Computed values

## Ti3GaN2 (P63/mmc), at 2.5 GPa
DFT-r2SCAN results
D(E) averaged from about 0.4 eV below to about 0.4 eV above E_F: 0.462 states/eV per atom

## D022 NbAl3, -2% (110) biaxial strain
DFT-PBEsol results
calculated E_gap: 0.00 eV
observed: unstrained NbAl3 (tI8 (Al3Ti type), I4/mmm): band gap = 0 eV (a metal, no gap)

## Ag2Pd2SbAs (P4mm)
DFT-PBEsol results
D(E) averaged from about 0.2 eV below to about 0.2 eV above E_F: 0.379 states/eV per atom

## Hf2ZrNbS8 (#156), at a pressure of 2 GPa
r2SCAN+D3(BJ) results
cell volume per atom: 20.6 Å3/atom

## GaB2N2As (#42)
r2SCAN+rVV10 results
ΔE_f: -0.41 eV atom⁻¹

## In7Te (#225), +1.6% uniaxial strain parallel to [111]
HSE12s+SOC results
calculated E_gap: 0.00 eV

## BaScAuTe3 (#63)
DFT-HSE06 results
calculated E_gap: 0.92 eV

## CrFe5Pd (#160)
DFT-r2SCAN results
remark: doubtful
magnetic moment: 1.79 μ_B/atom

## IrAlO4 (#47), Pmmm ordering, 50% unlike pairs
MACE-MPA-0 (machine-learned potential) results
cell volume per atom: 10.2 Å3/atom

## TiMnTe4 (#12), biaxially strained by +1.6% in the (100) plane, cell otherwise fixed
r2SCAN+rVV10 results
magnetic moment: 0.56 μ_B/atom

## CuInSbTe4 (#74)
PBEsol+D3(BJ) results
D(E) averaged from about 0.4 eV below to about 0.4 eV above E_F: 0.589 states/eV per atom

## TaCoNi2Si5 (#44)
DFT (LDA) results
D(E) averaged from about 0.2 eV below to about 0.2 eV above E_F: 0.317 states/eV per atom

## Mg2La2Sb2N (I4/mmm)
r2SCAN+D3(BJ)-ATM results
cell volume per atom: 23.8 Å3/atom

## Al2GeSe (#122), biaxially strained by -2.4% in the (001) plane, cell otherwise fixed
MS1 results
CBM effective mass: 0.33 m_e

## Hg3Zn5S6Se2 (P3m1), -1.6% biaxial strain in the (0001) plane
Stillinger-Weber (force field) results
cell volume per atom: 22.0 Å3/atom

## Rb2SiH6 (#225), -3% (111) biaxial strain
r2SCAN0 results
calculated E_gap: 4.22 eV